{"compound": "tetragonal ordered HfPdCuIn0.5Ga0.5", "space_group": "P-4m2", "system": "neutral indium antisite on the gallium site, periodic cell with 32 atoms", "method": "DFT-r2SCAN", "DOS within ~0.4 eV of EF [states/eV per atom]": 0.357}